Q: What does PBEsol ΔSCF on r2SCAN+rVV10 geometries give for an O atom (in C5H5F3O2; bonded to H and C; donating an H bond to O) of reacted trifluoroacetylacetone (enol) (turned into C6H8F3O2 (with CH3 from the slab, on Si)) on (101) face of alpha-cristobalite SiO2 with 2.4 O-bound trimethylsilyl groups and 2.4 OH groups per square nanometre (adsorption density 0.61 nm⁻²) (remark: its lab check passed, but had no case like this; one of several forms of this termination; other products may be lower)?
A: The O 1s binding energy (referenced to the vacuum level of the adsorbate-free surface, calibrated to one measured line) is 538.10 eV and the O 1s CLS relative to the substrate component is 0.88 eV.

Task: estimate the r2SCAN ΔSCF on r2SCAN+rVV10 geometries result for an O atom (in C6H14O3V; bonded to C and V, and to Hf of the surface; one of 2 alike) of the adsorbed product of the step O-H* + VO(OiPr)3 → O-VO(OiPr)2* + iPrOH on hydroxyl-covered monoclinic HfO2(-111) with OH densities of 2.3 nm⁻² (terminal) and 2.3 nm⁻² (bridging) (adsorption density 0.76 nm⁻²) (remark: its lab check passed, but had no case like this; the product may have lower forms).
Answer: O 1s binding energy (referenced to the vacuum level of the adsorbate-free surface, calibrated to one measured line) 536.69 eV, O 1s CLS relative to the substrate component 1.48 eV, initial-state contribution to the O 1s core-level shift relative to the substrate peak 1.19 eV and relaxation contribution to the O 1s chemical shift with respect to the substrate peak 0.29 eV